Calculations on Ca3P2F (No. 15) with r²SCAN yield a mean Bader charge (Ca) of 1.47 e, a mean Bader charge (P) of -1.76 e and a mean Bader charge (F) of -0.88 e. With r²SCAN, we obtain for Ti2MnRh2CuAl2 (No. 115) a field gradient Vzz (Ti) of -1.33 ×10²¹ V/m², a field gradient's asymmetry (Ti) of 0.97, a quadrupole coupling size (Ti) of 7.97 MHz, a highest NQR line (Ti) of 1.54 MHz, a field gradient Vzz (Mn) of -1.61 ×10²¹ V/m² and a field gradient's asymmetry (Mn) of 0.00. Calculations on MgMn2O4 (No. 88) with r²SCAN+U shifted to the HSE06 gap yield a refractive index at long wavelengths of 2.07, an electronic permittivity of 4.29, a refractive index at 589 nm of 2.17, a birefringence at long wavelengths of 0.219, a birefringence at 589 nm of 0.257 and a Abbe number of 11. Calculations on C3H6LiO7P (No. 2) with r²SCAN+rVV10 yield a bulk over shear modulus of 1.61, a longitudinal sound speed of 4.29 km/s, a transverse sound speed of 2.50 km/s, a mean sound speed of 2.78 km/s, a Debye temperature of 395 K and a minimum lattice thermal conductivity of 1.2 W/(m K). Calculations on Sc5Ru2 (C2/c) with r²SCAN yield an elastic constant (C44) of 38.4 GPa, an elastic constant (C55) of 43.4 GPa, an elastic constant (C66) of 18.3 GPa, an elastic constant (C15) of 1.5 GPa, an elastic constant (C25) of -5.0 GPa and an elastic constant (C35) of 1.3 GPa. Calculations on LiIr3O8 (No. 14) with r²SCAN yield an energy of formation of -1.0 eV per atom. Calculations on GaSnBiTe (No. 160) with r²SCAN+rVV10 yield a mean Bader charge (Ga) of 0.50 e, a mean Bader charge (Sn) of 0.12 e, a mean Bader charge (Bi) of -0.09 e and a mean Bader charge (Te) of -0.53 e. With r²SCAN, we obtain for Y3Ru3Al (No. 63) a volume of 21 Å³ per atom. With r²SCAN, we obtain for ScMgRhIr (No. 216) a volume of 16 Å³ per atom. Calculations on BiMnSe2Br (No. 62) with r²SCAN+rVV10 yield a net moment of 0.0 μB per atom. With r²SCAN, we obtain for Zr3PSe3 (No. 11) a mean interband ε2 from 800 to 2500 nm of 16. With r²SCAN, we obtain for SrPO3F (P21/c) a hole mass (at 25° from a) of 7.3 m_e, a hole mass (along b) of 7.4 m_e and a hole mass (at 25° from the normal to the ab plane) of 19 m_e. Calculations on C16H14N8S2 (P21/c) with r²SCAN+rVV10 yield an electrons per atom (filled shells, C 2p) of 2.8, a band centre from the valence band top (filled shells, C 2p) of -4.82 eV, an electrons per atom (filled shells, H 1s) of 0.7, a band centre from the valence band top (filled shells, H 1s) of -5.64 eV, an electrons per atom (filled shells, N 2p) of 3.2 and a band centre from the valence band top (filled shells, N 2p) of -4.64 eV. Calculations on Sr4Cu (No. 221) with r²SCAN yield a log moment slope with log volume of 0.04 and a hydrostatic bulk modulus of 17.0 GPa. With HSE06, we obtain for Cs2Zn3NpF12 (R-3m) a calculated band gap of 4.1 eV. With r²SCAN, we obtain for AcIrF7 (No. 4) a nearest neighbours (Ir–F) of 1.91 Å and a nearest neighbours (Ac–F) of 2.41 Å. With r²SCAN, we obtain for TiPdSb (No. 189) a field gradient Vzz (Ti) of 1.33 ×10²¹ V/m², a field gradient's asymmetry (Ti) of 0.17, a quadrupole coupling size (Ti) of 7.96 MHz, a highest NQR line (Ti) of 1.70 MHz, a field gradient Vzz (Pd) of -0.73 ×10²¹ V/m² and a field gradient's asymmetry (Pd) of 0.97. Calculations on Au3GeBi (No. 74) with r²SCAN yield a colour CIELAB (L*) of 83, a colour CIELAB (a*) of -1, a colour CIELAB (b*) of 2 and a colour CIELAB (C*) of 2. With r²SCAN, we obtain for PrRu4B4 (I41/acd) an absorption of a small sphere in water (400 to 700 nm) of 12 μm²/μm³ and an absorption of a small sphere in water (700 to 1350 nm) of 3.4 μm²/μm³. With r²SCAN, we obtain for SrIr2GeSi (No. 129) a unscreened plasma energy of free electrons of 3.89 eV, a least unscreened plasma energy over polarisations of 1.84 eV, a lowest plasmon of 17.08 eV, a plasmonic quality −ε1/ε2 at 633 nm of 0.44, a sunlight absorbed by an opaque piece of 42 % and a daylight through a 10 nm film of 33 %. With r²SCAN, we obtain for BaGdSi4N7 (No. 186) a hole mass (in the ab plane) of 6.2 m_e and a hole mass (along c) of 0.81 m_e. Calculations on Bi2ZnCoO6 (No. 146) with r²SCAN+U yield a net moment of 0.0 μB per atom. Calculations on Rh5SnAs (No. 123) with r²SCAN yield a colour CIELAB (L*) of 83, a colour CIELAB (a*) of -3, a colour CIELAB (b*) of 1 and a colour CIELAB (C*) of 3. Calculations on Ca4InGeN2 (No. 38) with r²SCAN yield a shear modulus of 37.4 GPa, a Young's modulus of 91.3 GPa, a Poisson ratio of 0.22, a density of 3.77 g/cm³, a hydrostatic bulk modulus of 53.7 GPa and a universal anisotropy index of 0.30. Calculations on Mn2VS6 (No. 12) with r²SCAN+rVV10 yield a quadrupole coupling size (V) of 3.77 MHz and a highest NQR line (V) of 0.751 MHz. Calculations on AsN (No. 12) with r²SCAN+rVV10 yield a nearest neighbours (N–N) of 1.09 Å and a nearest neighbours (As–As) of 2.47 Å. Calculations on LiV2O4 (No. 166) with r²SCAN+U yield a mean Bader charge (Li) of 0.90 e, a mean Bader charge (V) of 2.07 e and a mean Bader charge (O) of -1.26 e. With r²SCAN+rVV10, we obtain for BiAs (No. 160) a plasma frequency of 0.55 eV, a rms Fermi velocity of 3.95 ×10⁵ m/s, a resistivity times mean free path of 721 ×10⁻¹⁶ Ω m², a lowest plasma frequency of 0.46 eV, a highest plasma frequency of 0.69 eV and a resistivity times mean free path along best axis of 477 ×10⁻¹⁶ Ω m². Calculations on tetragonal PdS with r²SCAN yield an electron mass (in the ab plane) of 0.46 m_e and an electron mass (along c) of 0.38 m_e. With r²SCAN+rVV10, we obtain for Pb3BrCl5 (No. 12) a volume of 34 Å³ per atom. With r²SCAN, we obtain for Hf2NbRu3 (P4/mmm) a reflectance (450 nm) of 51 %, a reflectance (550 nm) of 52 %, a reflectance (633 nm) of 51 % and a reflectance (650 nm) of 50 %. Calculations on Sr3ZnRu2O9 (No. 164) with r²SCAN yield an electron mass (in the ab plane) of 2.4 m_e and an electron mass (along c) of 8.7 m_e.